bare α-quartz SiO2(0001), closed by siloxane bridges, band of the C-H stretch of CH2 bonded to C and N (the lower in wavenumber of 2 such; 2 modes per cell) at the reacting site after the step Hf(NEtMe)4 → Hf(NEtMe)3* + NEtMe*, 1.4 nm² cell / r²SCAN+rVV10 (remark: such values missed their lab check in r2SCAN+rVV10; the product may have lower forms) / harmonic wavenumber (intensity-weighted mean): 2921 cm-1 / anharmonic wavenumber (Morse estimate): 2794 cm-1 / harmonic wavenumber with D in place of H: 2134 cm-1
(010) 180° DW in polar Pca21-phase ZrO₂, with the tetragonal pattern kept and the polar layers shifted by half a cell / DFT (r2SCAN) (remark: not checked against measurements) / wall energy: 256.5 mJ/m² / barrier for the whole wall to move one step (with oxygen staying in its cation tetrahedron): 51.0 mJ/m² / change in polarization across the wall (with oxygen staying in its cation tetrahedron): 103.1 μC/cm²
appearance of F⁺ from gaseous CoF₂(OH) under electron impact (co-products: CoF(OH) + 2 e⁻) / PBE0-D3(BJ)//ωB97X-D3(BJ) (remark: not checked against measurements) / thermochemical threshold energy at 0 K: 20.65 eV
clean (001) surface of C54-TiSi₂, reaction Ru(tmm)(CO)3 → Ru(tmm)(CO)2* + CO* (Ru(tmm)(CO)3 = tricarbonyl(trimethylenemethane)ruthenium) at a full inhibitor layer of acetylacetone (enol) (bound by Hacac → C5H7O2* + H*; 2.6 per nm²), less one molecule per cell,, surface cell area 1.57 nm², p = 10 Pa / transition-state theory on rev-vdW-DF2//r²SCAN+rVV10 (remark: not checked against measurements; from a constrained structure, not a true saddle; other bonds change too; the inhibitors move aside, over an unknown barrier; the product can fall back, so it assumes a further step that takes 1 s; the slab has a lower form; with estimated vibrations) / log10 of the net rate per site in s⁻¹, ignoring competing reactions (150 °C): 4.2 / log10 of the net rate per site in s⁻¹, ignoring competing reactions (250 °C): 3.9 / log10 of the net rate per site in s⁻¹, ignoring competing reactions (350 °C): 1.1